Computed values

According to DFT-LDA, AlB2N3 in Cm ((001) biaxial strain, ε = +1.2%) has a hole mass (harmonic mean over directions) of 1.035 m_e, an energy relative to the unstrained cell of 5.067 meV/atom and a mean in-plane stress, positive in tension of 7.879 GPa. At the DFT-LDA level, γ-Zn3P2O8 (-1% axial strain in the [010] direction) shows a hole mass (harmonic mean over directions) of 1.905 m_e. According to vdW-DF-cx, GaAlB2N4 in Amm2 has a hole mass (harmonic mean over directions) of 0.638 m_e. According to DFT (r2SCAN), Sn2BiTaO6 in Pmm2 (remark: doubtful) has a hole mass (harmonic mean over directions) of 2.813 m_e. According to DFT (PBE), Ba4Zn2AsPBi2 in Cm (+3% biaxial strain in the (001) plane) has a hole mass (harmonic mean over directions) of 0.217 m_e, an energy relative to the unstrained cell of 9.533 meV/atom and a mean in-plane stress, positive in tension of 1.606 GPa. According to DFT (PBEsol), a sheet of CdZnF4 (+3.6% uniaxial strain along a shortest lattice vector) (remark: doubtful) has a hole mass (harmonic mean over directions) of 2.962 m_e. At the rev-vdW-DF2 level, Pb2ZnI6 in P3m1 shows a hole mass (harmonic mean over directions) of 0.706 m_e. According to DFT (PBEsol), Ce2HfO6 in Immm (+2% axial strain in the [100] direction) has a hole mass (harmonic mean over directions) of 1.553 m_e, an energy relative to the unstrained cell of 2.862 meV/atom and a uniaxial stress, positive in tension of 3.921 GPa. According to DFT (PBEsol), LaScTa2O8 in Cm (+2% uniaxial strain along [100], other dimensions held) (remark: doubtful) has a hole mass (harmonic mean over directions) of 5.186 m_e. At the mBJ level, SrPbTi2O6 in P4/mmm ((001) biaxial strain, ε = +0.75%) (remark: doubtful) shows a hole mass (harmonic mean over directions) of 1.688 m_e. According to DFT (PBEsol), Mg2HfSiO6 in R3 (remark: doubtful) has a hole mass (harmonic mean over directions) of 2.742 m_e. At the TASK level, MoSSe in P63mc (+1.6% uniaxial strain along [1-100], other dimensions held) shows a hole mass (harmonic mean over directions) of 0.698 m_e.